We ran HSE06 on r2SCAN geometries on an O atom (bonded to 1 In, 2 Ga and 1 Zn; 3.13 Å from the defect) at interstitial H (charge -1; as a hydroxyl; nearest metals Zn at 2.3 Å, Zn at 2.6 Å, In at 2.9 Å, In at 3.0 Å and In at 3.3 Å) in low-density amorphous structure of InGaZnO4 at 5.24 grams per cubic centimetre (remark: such values missed their lab check; a learned potential made the glass; metals trap two of the electrons, and in HSE06 such forms are almost never as stable as charge +1) and found that its NQCC C_Q for ¹⁷O is 1.28 MHz.
We ran LAK on r2SCAN geometries on an O atom (bonded to 3 In and 1 Ga; 3.39 Å from the defect) at an O vacancy holding two H (charge +2; as one H on metal and a hydroxyl; the missing O was bonded to 3 In and 1 Zn; nearest metals In at 2.1 Å, In at 2.1 Å, In at 2.6 Å, Zn at 2.7 Å and In at 3.6 Å) in amorphous In-Ga-Zn oxide (In:Ga:Zn = 5:1:3) (remark: such values missed their lab check; a learned potential made the glass; includes a lasting rearrangement of the glass) and found that its NQCC C_Q for ¹⁷O is 2.83 MHz.
We ran r2SCAN with semicore states on an O atom (bonded to 2 In and 1 Zn at 1.95 to 2.20 Å) in amorphous In-Ga-Zn oxide (In:Ga:Zn = 2:1:2) (defect-free, quenched sample 3) (remark: such values missed their lab check; a learned potential made the glass) and found that its NQCC C_Q for ¹⁷O is 4.91 MHz.
We ran r2SCAN with semicore states on an O atom (bonded to 2 Ga and 1 Zn at 1.86 to 1.99 Å) in amorphous In-Ga-Zn oxide (In:Ga:Zn = 1:3:6) (defect-free, quenched sample 3) (remark: such values missed their lab check; a learned potential made the glass) and found that its NQCC C_Q for ¹⁷O is 5.65 MHz.